BaLa₈Ir₅ (C2/m, no. 12) | r²SCAN, intrinsic part, bands filled at 300 K (remark: without its moments) | unconventional spin Hall conductivity (r²SCAN, spin polarisation along the spin flow) 241 ħ/e S/cm | spin Hall conductivity σ_SH from the r2SCAN meta-GGA 361 ħ/e S/cm
ScPd₅Te (P4/mmm, no. 123) | r²SCAN, intrinsic part, bands filled at 300 K | unconventional spin Hall conductivity (r²SCAN, spin polarisation along the spin flow) 95 ħ/e S/cm | spin Hall conductivity σ_SH from the r2SCAN meta-GGA -30 ħ/e S/cm